Simulation summary

Crystal  Space group  Functional  Remark  Enthalpy of formation [eV atom⁻¹]
AgZnSH  R-3m  MS0  -  -0.06
Ba2Sr3CaO6  C2/m  DFT-PBEsol  -  -2.73
Rb3Sc3TeSe5  Cm  DFT-PBEsol  -  -1.54
ordered Na0.4K0.6Br  C2/m  MACE-MPA-0 (machine-learned potential)  -  -1.80
Sr3ZnCuO5  Imm2  MACE-MPA-0 (machine-learned potential)  -  -2.16
CsRbLi2S2  P4mm  r2SCAN+D3(BJ)-ATM  -  -1.46
Sb3GaS4Te2  Cm  DFT-HSE06  -  -0.15
Al6P5As  P-4m2  WC  -  -0.58
Ir2CoAl4  R-3m  DFT-HSE06  -  -0.80
SrRuNiO6  P312  SCAN+rVV10  -  -1.59
Ba4P2ClBr  P2/m  DFT-r2SCAN  -  -1.93
La3Y3InGa2Ge3  C2  DFT-HSE06  -  -0.83
HfPt2S5Se  P3m1  LAK  doubtful: it includes the strain energy of another functional's geometry  -0.85
TiVC  Cm  DFT-HSE06  doubtful: it includes the strain energy of another functional's geometry  -0.64
Y2AlGaN4  C2/m  PET-MAD-S 1.6 (machine-learned potential)  -  -1.26
SrCa2F6  P-31m  DFT (LDA)  -  -4.08